* monoclinic Al$_{3}$Cu$_{5}$F$_{24}$ (P2/m, no. 10): r2SCAN+U calculated density 2.99 g cm⁻³, E$_{compound}$ − E$_{competing}$ phases 32 meV/atom
* monoclinic BiTa$_{7}$P (C2/m, no. 12): r2SCAN+rVV10 calculated density 14.99 g cm⁻³, E$_{compound}$ − E$_{competing}$ phases 47 meV/atom, cohesive energy E$_{c}$ 7.42 eV per atom, DOS at the Fermi level 0.63 per eV per atom
* Mn7C (C2/m): r2SCAN meta-GGA calculated density 6.25 g cm⁻³, E$_{compound}$ − E$_{competing}$ phases 56 meV/atom, cohesive energy E$_{c}$ 3.77 eV per atom, DOS at the Fermi level 0.61 per eV per atom
* orthorhombic ordered Rb$_{0.5}$Li$_{0.5}$CuCl$_{2}$ (I222, no. 23): r2SCAN+rVV10 calculated density 3.10 g cm⁻³, E$_{compound}$ − E$_{competing}$ phases 41 meV/atom, cohesive energy E$_{c}$ 3.39 eV per atom
* orthorhombic Pd$_{2}$NpSb (Pnma, no. 62): r2SCAN+rVV10 calculated density 11.66 g cm⁻³, E$_{compound}$ − E$_{competing}$ phases 44 meV/atom, cohesive energy E$_{c}$ 4.89 eV per atom, DOS at the Fermi level 0.26 per eV per atom
* monoclinic MoHf$_{3}$As$_{6}$ (Pm, no. 6): r2SCAN+rVV10 calculated density 9.72 g cm⁻³, E$_{compound}$ − E$_{competing}$ phases 93 meV/atom, cohesive energy E$_{c}$ 5.18 eV per atom, DOS at the Fermi level 0.28 per eV per atom
* orthorhombic GaPa$_{2}$As (Cmcm, no. 63): r2SCAN meta-GGA calculated density 10.64 g cm⁻³, E$_{compound}$ − E$_{competing}$ phases 98 meV/atom, cohesive energy E$_{c}$ 5.28 eV per atom, DOS at the Fermi level 1.07 per eV per atom
* tetragonal Mn$_{2}$P (P4/nmm, no. 129): r2SCAN meta-GGA calculated density 6.12 g cm⁻³, E$_{compound}$ − E$_{competing}$ phases -53 meV/atom, cohesive energy E$_{c}$ 3.84 eV per atom, DOS at the Fermi level 0.45 per eV per atom [measured: Mn2P (P-62m): density 6.333 g/cm³ (X-ray)]
* rhombohedral ordered ZnSe$_{0.8}$S$_{0.2}$ (R3m, no. 160): r2SCAN+rVV10 calculated density 5.13 g cm⁻³, E$_{compound}$ − E$_{competing}$ phases 8 meV/atom, cohesive energy E$_{c}$ 3.07 eV per atom
* triclinic ordered TlSbSe$_{0.5}$S$_{1.5}$ (P$\bar{1}$, no. 2): r2SCAN meta-GGA calculated density 5.78 g cm⁻³, E$_{compound}$ − E$_{competing}$ phases 21 meV/atom, cohesive energy E$_{c}$ 2.96 eV per atom
* AlPO4 (P21): r2SCAN meta-GGA calculated density 2.47 g cm⁻³, E$_{compound}$ − E$_{competing}$ phases 245 meV/atom, cohesive energy E$_{c}$ 5.67 eV per atom [measured: AlPO4 (berlinite, P3121): density 2.64 g/cm³ (natural crystal)]
* orthorhombic Nb$_{2}$La$_{3}$Ge$_{2}$ (Pmma, no. 51): r2SCAN meta-GGA calculated density 6.78 g cm⁻³, E$_{compound}$ − E$_{competing}$ phases 173 meV/atom, cohesive energy E$_{c}$ 5.11 eV per atom, DOS at the Fermi level 0.45 per eV per atom